Simulation summary

[DFT (PBE)] potassium aluminum hydride (K3AlH6) in P21/c: density = 1.59 g cm⁻³, ΔE vs. competing phases = -12 meV per atom, atomization energy per atom = 2.18 eV/atom
[r²SCAN+rVV10] magnesium zirconium nitride (MgZr2N) in Cmcm: density = 5.27 g cm⁻³, atomization energy per atom = 5.65 eV/atom, total DOS at the Fermi energy = 0.486 per eV per atom
[r2SCAN meta-GGA] α-K2AgF4: density = 3.47 g cm⁻³, ΔE vs. competing phases = 22 meV per atom, atomization energy per atom = 3.44 eV/atom
[DFT (PBE)] Sr3EuS4 in Pm-3m: density = 4.14 g cm⁻³, ΔE vs. competing phases = 15 meV per atom, atomization energy per atom = 4.53 eV/atom, total DOS at the Fermi energy = 0.16 per eV per atom
[r2SCAN meta-GGA] rubidium gold arsenide (Rb2Au7As4) in C2: density = 8.55 g cm⁻³, ΔE vs. competing phases = 22 meV per atom, atomization energy per atom = 3.08 eV/atom, total DOS at the Fermi energy = 0.06 per eV per atom
[r²SCAN+rVV10] Cu2AlPSe4 in I-4: density = 4.69 g cm⁻³, ΔE vs. competing phases = 192 meV per atom, atomization energy per atom = 3.55 eV/atom
[r2SCAN meta-GGA] NbNTe in Pmmn: density = 5.87 g cm⁻³, total DOS at the Fermi energy = 0.183 per eV per atom
[DFT (PBE)] La2O2Se in I4/mmm: density = 6.18 g cm⁻³, ΔE vs. competing phases = 13 meV per atom, atomization energy per atom = 6.55 eV/atom
[r²SCAN+rVV10] francium cesium palladium bromide (FrCsPdBr4) in Pmmm: density = 4.44 g cm⁻³, ΔE vs. competing phases = 25 meV per atom
[r2SCAN meta-GGA] KCo2P2 in I4/mmm: density = 4.15 g cm⁻³, ΔE vs. competing phases = -85 meV per atom, atomization energy per atom = 4.00 eV/atom, total DOS at the Fermi energy = 0.34 per eV per atom
[DFT (PBE)] thulium palladium germanide (Tm3Pd4Ge4) in Immm: density = 9.96 g cm⁻³, ΔE vs. competing phases = -4 meV per atom, total DOS at the Fermi energy = 0.62 per eV per atom
[DFT (PBE)] zircon-type ErCrO4: density = 5.96 g cm⁻³, ΔE vs. competing phases = -42 meV per atom, total DOS at the Fermi energy = 0.72 per eV per atom
[r2SCAN meta-GGA] Sc-Zn-Ga compound Sc5ZnGa2 in R-3m: density = 4.48 g cm⁻³, atomization energy per atom = 3.83 eV/atom, total DOS at the Fermi energy = 0.943 per eV per atom
[DFT (PBE)] Rb-Ag compound RbAg in Pm-3m: density = 3.96 g cm⁻³, ΔE vs. competing phases = 103 meV per atom, atomization energy per atom = 1.55 eV/atom, total DOS at the Fermi energy = 0.134 per eV per atom
[r²SCAN+rVV10] Nb3N3Br2F in Pmmn: density = 4.83 g cm⁻³, ΔE vs. competing phases = 75 meV per atom, atomization energy per atom = 5.72 eV/atom, total DOS at the Fermi energy = 0.26 per eV per atom
[r2SCAN meta-GGA] copper magnesium manganese oxide (CuMg2Mn3O8) in Cm: density = 4.67 g cm⁻³
[r2SCAN meta-GGA] high-temperature V3O5: density = 4.78 g cm⁻³, ΔE vs. competing phases = -6 meV per atom, atomization energy per atom = 6.20 eV/atom, total DOS at the Fermi energy = 0.44 per eV per atom [experiment: V3O5 (low-temperature phase, P2/c): density = 4.72 g/cm³ (298 K, calculated from X-ray cell)]
[r²SCAN+rVV10] yttrium manganese sulfide (Y2MnS4) in Cmc21: density = 4.02 g cm⁻³, ΔE vs. competing phases = 25 meV per atom, atomization energy per atom = 5.52 eV/atom [experiment: density = 3.94 g/cm³ (MnY2S4 type)]
[r2SCAN meta-GGA] D019 Mg0.75Cd0.25: density = 3.60 g cm⁻³, ΔE vs. competing phases = -8 meV per atom, atomization energy per atom = 1.63 eV/atom, total DOS at the Fermi energy = 0.28 per eV per atom
[DFT (PBEsol)] RbOH·2H2O in I4mm: density = 2.67 g cm⁻³
[r2SCAN meta-GGA] Fe2CrVO6 in R3: density = 5.20 g cm⁻³, ΔE vs. competing phases = 20 meV per atom, atomization energy per atom = 5.56 eV/atom
[r²SCAN+U] cobalt vanadium oxide (CoVO4) in Cmcm: density = 4.52 g cm⁻³, ΔE vs. competing phases = 39 meV per atom
[r2SCAN meta-GGA] mercury osmium oxide (HgOs3O9) in P6/mmm: density = 8.95 g cm⁻³, ΔE vs. competing phases = 28 meV per atom, atomization energy per atom = 4.85 eV/atom, total DOS at the Fermi energy = 0.51 per eV per atom
[r²SCAN+rVV10] HgO2 in C2/m: density = 9.04 g cm⁻³, ΔE vs. competing phases = 318 meV per atom, atomization energy per atom = 2.15 eV/atom